crystal; space group; functional; result
ScCu6Zn6; Immm, no. 71; r2SCAN; "Bader partial charge averaged over Sc sites 1.62 e; Bader partial charge averaged over Cu sites -0.29 e; Bader partial charge averaged over Zn sites 0.02 e"
YMg2Zn2; I4/mmm, no. 139; r2SCAN; "Bader partial charge averaged over Y sites 1.62 e; Bader partial charge averaged over Mg sites 1.34 e; Bader partial charge averaged over Zn sites -2.15 e"
CrTeBr; P3m1; r²SCAN+rVV10; "Bader partial charge averaged over Cr sites 1.12 e; Bader partial charge averaged over Te sites -0.51 e; Bader partial charge averaged over Br sites -0.62 e"
V4Rh3Pt2; C2/m, no. 12; r2SCAN; "Bader partial charge averaged over V sites 1.14 e; Bader partial charge averaged over Rh sites -0.72 e; Bader partial charge averaged over Pt sites -1.18 e"
Ag6AuBi; P4/mmm, no. 123; r2SCAN; "Bader partial charge averaged over Ag sites 0.04 e; Bader partial charge averaged over Au sites -0.37 e; Bader partial charge averaged over Bi sites 0.14 e"
Au2ZnBi; P2_1/m, no. 11; r2SCAN; "Bader partial charge averaged over Au sites -0.58 e; Bader partial charge averaged over Zn sites 0.59 e; Bader partial charge averaged over Bi sites 0.57 e"
MnRh4ZnGa2; P4/mmm, no. 123; r2SCAN; "Bader partial charge averaged over Mn sites 0.89 e; Bader partial charge averaged over Rh sites -0.64 e; Bader partial charge averaged over Zn sites 0.50 e; Bader partial charge averaged over Ga sites 0.59 e"
Sr2LaMoO6; C2/m, no. 12; r²SCAN+U; "Bader partial charge averaged over Sr sites 1.62 e; Bader partial charge averaged over La sites 2.08 e; Bader partial charge averaged over Mo sites 2.67 e; Bader partial charge averaged over O sites -1.33 e"
Pb8Zr5Ti3O24; Pm, no. 6; r2SCAN; "Bader partial charge averaged over Pb sites 1.39 e; Bader partial charge averaged over Zr sites 2.65 e; Bader partial charge averaged over Ti sites 2.31 e; Bader partial charge averaged over O sites -1.31 e"
YZnIn; P-6m2; r2SCAN; "Bader partial charge averaged over Y sites 1.55 e; Bader partial charge averaged over Zn sites -0.65 e; Bader partial charge averaged over In sites -0.90 e"
Ba2RhAu3In4; P-4m2, no. 115; r2SCAN; "Bader partial charge averaged over Ba sites 1.32 e; Bader partial charge averaged over Rh sites -0.79 e; Bader partial charge averaged over Au sites -1.08 e; Bader partial charge averaged over In sites 0.35 e"
LiTlThSe3; Cmcm, no. 63; r²SCAN+rVV10; "Bader partial charge averaged over Li sites 0.87 e; Bader partial charge averaged over Tl sites 0.61 e; Bader partial charge averaged over Th sites 2.23 e; Bader partial charge averaged over Se sites -1.24 e"
Mg3ZrZn4; P4/mmm, no. 123; r2SCAN; "Bader partial charge averaged over Mg sites 1.54 e; Bader partial charge averaged over Zr sites 1.10 e; Bader partial charge averaged over Zn sites -1.43 e"
LaIn7; Fm-3m, no. 225; r2SCAN; "Bader partial charge averaged over La sites 1.20 e; Bader partial charge averaged over In sites -0.17 e"
C14H16O2; P-1, no. 2; r²SCAN+rVV10; "Bader partial charge averaged over C sites 0.13 e; Bader partial charge averaged over H sites 0.03 e; Bader partial charge averaged over O sites -1.19 e"
Cs3KCr2O8; P-3m1, no. 164; r2SCAN; "Bader partial charge averaged over Cs sites 0.89 e; Bader partial charge averaged over K sites 0.87 e; Bader partial charge averaged over Cr sites 2.17 e; Bader partial charge averaged over O sites -0.99 e"
Ti6FeNi; I4/mmm, no. 139; r2SCAN; "Bader partial charge averaged over Ti sites 0.50 e; Bader partial charge averaged over Fe sites -1.46 e; Bader partial charge averaged over Ni sites -1.53 e"
C6H8O5; P2/c, no. 13; r²SCAN+rVV10; "Bader partial charge averaged over C sites 0.36 e; Bader partial charge averaged over H sites 0.50 e; Bader partial charge averaged over O sites -1.23 e"
Y2ScIrGa3Ge2; Amm2; r2SCAN; "Bader partial charge averaged over Y sites 1.62 e; Bader partial charge averaged over Sc sites 1.54 e; Bader partial charge averaged over Ir sites -1.78 e; Bader partial charge averaged over Ga sites 0.05 e; Bader partial charge averaged over Ge sites -1.57 e"
C24H30Cd2N2O10; P-1; r²SCAN+rVV10; "Bader partial charge averaged over N sites -1.12 e; Bader partial charge averaged over H sites 0.16 e; Bader partial charge averaged over Cd sites 1.33 e; Bader partial charge averaged over C sites 0.31 e; Bader partial charge averaged over O sites -1.26 e"
C12H14CoN4O6; P-1; r²SCAN+rVV10; "Bader partial charge averaged over Co sites 1.44 e; Bader partial charge averaged over C sites 0.66 e; Bader partial charge averaged over O sites -1.26 e; Bader partial charge averaged over N sites -1.29 e; Bader partial charge averaged over H sites 0.24 e"
Ni6Pt12Cu; R-3, no. 148; r2SCAN; "Bader partial charge averaged over Ni sites 0.46 e; Bader partial charge averaged over Pt sites -0.27 e; Bader partial charge averaged over Cu sites 0.46 e"
Ba2NiPt3Sb4; P-4m2, no. 115; r2SCAN; "Bader partial charge averaged over Ba sites 1.30 e; Bader partial charge averaged over Ni sites -0.14 e; Bader partial charge averaged over Pt sites -1.05 e; Bader partial charge averaged over Sb sites 0.17 e"
TaV14Mo; Cmmm, no. 65; r2SCAN; "Bader partial charge averaged over Ta sites -0.45 e; Bader partial charge averaged over V sites 0.11 e; Bader partial charge averaged over Mo sites -1.03 e"
Pd5AuAs2; Immm, no. 71; r2SCAN; "Bader partial charge averaged over Pd sites -0.02 e; Bader partial charge averaged over Au sites -0.27 e; Bader partial charge averaged over As sites 0.19 e"
GaNb2S4; Imm2; r2SCAN; "Bader partial charge averaged over Ga sites 0.69 e; Bader partial charge averaged over Nb sites 1.63 e; Bader partial charge averaged over S sites -0.99 e"
Ba4RhAg; C2/c; r²SCAN+rVV10; "Bader partial charge averaged over Ba sites 0.89 e; Bader partial charge averaged over Rh sites -1.96 e; Bader partial charge averaged over Ag sites -1.58 e"
Y5Si4; Pnma; r2SCAN; "Bader partial charge averaged over Y sites 1.52 e; Bader partial charge averaged over Si sites -1.90 e"
Pd9Ag2Au; P4/mmm; r2SCAN; "Bader partial charge averaged over Pd sites -0.02 e; Bader partial charge averaged over Ag sites 0.16 e; Bader partial charge averaged over Au sites -0.15 e"
SrSn2Br6·5H2O; C2/c, no. 15; r²SCAN+rVV10; "Bader partial charge averaged over Sr sites 1.70 e; Bader partial charge averaged over Sn sites 1.19 e; Bader partial charge averaged over O sites -1.23 e; Bader partial charge averaged over H sites 0.60 e; Bader partial charge averaged over Br sites -0.65 e"
La3PdAg; P-1, no. 2; r2SCAN; "Bader partial charge averaged over La sites 1.02 e; Bader partial charge averaged over Pd sites -1.67 e; Bader partial charge averaged over Ag sites -1.39 e"
AgPbBr4; P2_1/c, no. 14; r²SCAN+rVV10; "Bader partial charge averaged over Ag sites 0.66 e; Bader partial charge averaged over Pb sites 1.22 e; Bader partial charge averaged over Br sites -0.47 e"